Calculated properties

r²SCAN+rVV10 predicts that Ta₃ReS₄Te₄ (space group No. 6) (remark: doubtful: it includes the strain energy of another functional's geometry) has a formation energy of -0.74 eV per atom.
PBEsol gives Cu₂InAlO₄ (space group No. 166) a formation energy of -1.55 eV per atom.
LDA predicts that Ta₂NbC₃ (space group No. 164) has a formation energy of -0.69 eV per atom.
PET-OMAD-S (machine-learned potential) predicts that NbSSe (space group No. 160) (remark: doubtful: it includes the strain energy of another functional's geometry) has a formation energy of -1.01 eV per atom.
Experiment gives VN (cubic, Fm-3m) a formation enthalpy of -217.1 kJ/mol (298 K). PET-OMat-S (machine-learned potential) predicts that WC-type VN (space group P-6m2) has a formation energy of -1.23 eV per atom.
PBE predicts that Sn₄SSe₇ (space group No. 5) has a formation energy of -0.31 eV per atom.
PBEsol predicts that CoPdAs (space group No. 62) (remark: doubtful: it includes the strain energy of another functional's geometry) has a formation energy of -0.35 eV per atom.
PBEsol+D3(BJ) gives Ga₄Al₃As₆Sb (space group No. 119) a formation energy of -0.26 eV per atom.
revTPSS predicts that thortveitite-type magnesium pyroarsenate (remark: doubtful: it includes the strain energy of another functional's geometry) has a formation energy of -1.85 eV per atom.
MACE-MPA-0 (machine-learned potential) predicts that InGaScAlO6 (space group Cm) has a formation energy of -2.54 eV per atom.
When CeTe (Fm-3m) is measured, the formation enthalpy is -336 kJ/mol (calorimetry). MACE-MPA-0 (machine-learned potential) predicts that B2 cerium monotelluride has a formation energy of -1.26 eV per atom.
As measured, ZrSiO4 (phase not stated) has a formation enthalpy of -484 kcal/mol (298 K). PBE gives ZrSiO4 (space group F-43m) a formation energy of -3.04 eV per atom.
revTPSS gives TiNiGe (space group No. 62) (remark: doubtful: it includes the strain energy of another functional's geometry) a formation energy of -0.77 eV per atom.
PBEsol gives AlGaO₃ (space group No. 148) a formation energy of -2.55 eV per atom.
PBE predicts that TiNb₂MnP₂ (space group No. 31) (remark: doubtful: it includes the strain energy of another functional's geometry) has a formation energy of -0.88 eV per atom.
As measured, TaSi2 (P6222) has a formation enthalpy of -27.9 kcal/mol, or -0.403 eV/atom (298 K). PBEsol predicts that hexagonal tantalum disilicide (remark: doubtful: it includes the strain energy of another functional's geometry) has a formation energy of -0.57 eV per atom.